Calculated properties

trigonal InS₂ (space group P3̄m1, #164)
functional: rev-vdW-DF2
K_0: 59 GPa

CoNi4Fe3 (space group Cmm2)
functional: PBEsol
D_calc: 8.947 g/cm3
⟨d_NN⟩: 2.432 Å
unit cell dimension a: 4.916 Å
lattice parameter b: 6.980 Å
unit-cell edge length c: 4.989 Å
mean distance between the iron site and the 12 closest atoms: 2.480 Å

HfTiIr4Zn2 (space group I-4m2), -0.8% biaxial strain in the (001) plane
functional: PBEsol
average volume per atom: 14.6 Å³/atom

trigonal CuAgNiSn₂ (space group P3m1, #156)
functional: r²SCAN
average volume per atom: 17.6 Å³/atom

orthorhombic Co₄Pt₃ (space group Imm2, #44)
functional: PBEsol
average volume per atom: 12.6 Å³/atom

tetragonal LaNbO₄ (space group I4₁/amd, #141)
functional: EV93
conduction-band effective mass: 1.39 m₀

monoclinic Cs₄Rb₄ZnHgBi₄ (space group C2/m, #12), 1.5 GPa
functional: HSE06
unit cell dimension a: 20.97 Å
lattice parameter b: 6.182 Å
unit-cell edge length c: 10.72 Å
D_calc: 4.790 g/cm3
⟨d_NN⟩: 3.275 Å
shortest Cs–neighbor distance in the first coordination shell: 3.698 Å

tetragonal Sn₂Cd₂SeTe₃ (space group I4/mmm, #139)
functional: r²SCAN
formation energy: -0.36 eV per atom